DFT results

N3S3F3 (space group R-3)
functional: r2SCAN+rVV10
electron effective mass: 3.40 electron masses

Ac3Cu2AlO9 (space group P-3m1)
functional: DFT-r2SCAN
sizes of spin moments (with spin-orbit coupling, Cu): 0.80 μB

AgMn₄O₈ (space group I4/m)
functional: r2SCAN+U
mean Bader basin volume (Ag): 19.4 Å³
mean Bader basin volume (Mn): 6.9 Å³
mean Bader basin volume (O): 11.4 Å³

B₂InO₆Y (space group R3̄)
functional: DFT-HSE06
calculated band gap: 5.83 eV

B₂Cs₂O₇Pu (space group C2/c)
functional: r2SCAN shifted to the HSE06 gap
onset of direct absorption at 1 per μm: 3.08 eV
calculated onset above band gap: 0.10 eV
onset of direct absorption at 10 per μm: 3.60 eV
direct absorption at 589 nm: 0.00 per μm
efficiency of an ideal solar cell 0.5 μm thick by direct absorption: 2.7 %

AsCu₁₂S₁₆Sb₃ (space group Amm2)
functional: DFT-r2SCAN
electrons per atom (filled shells, Cu 3d): 9.7
band centre from the Fermi level (filled shells, Cu 3d): -2.32 eV
electrons per atom (filled shells, Sb 5s): 1.5
band centre from the Fermi level (filled shells, Sb 5s): -11.08 eV
electrons per atom (filled shells, Sb 5p): 2.5
electrons per atom (filled shells, As 4s): 1.6

Ba5La3S8 (space group R-3m)
functional: r2SCAN+rVV10
electrons per atom (filled shells, Ba 5p): 6.0
band centre from the Fermi level (filled shells, Ba 5p): -14.17 eV
electrons per atom (filled shells, La 5d): 2.0
electrons per atom (filled shells, La 4f): 0.2
band centre from the Fermi level (filled shells, La 4f): -3.22 eV
electrons per atom (filled shells, S 3p): 5.1

SrCu2Al3 (space group P6/mmm)
functional: DFT-r2SCAN
shear modulus: 61.8 GPa
Young's modulus: 149 GPa
Poisson ratio: 0.20
density: 4.57 g/cm³
hydrostatic bulk modulus: 82.7 GPa
universal anisotropy index: 0.07

Ba₃CdO₉Pu₂ (space group P3̄m1)
functional: DFT-r2SCAN
hole mass (in the ab plane): 17 m_e
hole mass (along c): 12 m_e

Al₃CaZn (space group I4mm)
functional: DFT-r2SCAN
states at the Fermi level per eV per atom of its element (Ca 3d): 0.27
states at the Fermi level per eV per atom of its element (Zn 3d): 0.007
states at the Fermi level per eV per atom of its element (Al 3p): 0.18

ordered Ba₀.₅Ca₀.₅Al₂ (space group P3̄m1)
functional: DFT-r2SCAN
electrons per atom (filled shells, Ba 5p): 5.9
band centre from the Fermi level (filled shells, Ba 5p): -13.55 eV
electrons per atom (filled shells, Al 3p): 2.5
band centre from the Fermi level (filled shells, Al 3p): -2.55 eV

Pt₄Ti₁₁Zn₉ (space group Cmmm)
functional: DFT-r2SCAN
states at Fermi level with spin-orbit coupling: 0.44 per eV per atom
cohesive energy with spin-orbit coupling: 4.03 eV/atom

C₁₆H₂₀CoMo₆N₆O₂₂ (space group P1̄)
functional: r2SCAN+rVV10
magnetisation: 0.048 T

CuGaS₂ (space group Pmn2₁)
functional: DFT-r2SCAN
bulk over shear modulus: 2.23
longitudinal sound speed: 5.35 km/s
transverse sound speed: 2.83 km/s
mean sound speed: 3.17 km/s
Debye temperature: 355 K
minimum lattice thermal conductivity: 0.87 W/(m K)
measured: CuGaS2 (I-42d): Debye temperature 356 K (T to 0 K limit)

Zr2WO4(PO4)2 (space group Pbcn)
functional: DFT-r2SCAN
electrons per atom (filled shells, Zr 4d): 1.7
band centre from the valence band top (filled shells, Zr 4d): -3.63 eV
electrons per atom (filled shells, W 5d): 3.1
band centre from the valence band top (filled shells, W 5d): -4.06 eV
electrons per atom (filled shells, P 3p): 1.0
band centre from the valence band top (filled shells, P 3p): -4.86 eV

C6H8CaN2O8S2 (space group P-1)
functional: r2SCAN+rVV10
energy above hull: 143 meV/atom
cohesive energy: 4.83 eV/atom
density: 1.99 g/cm³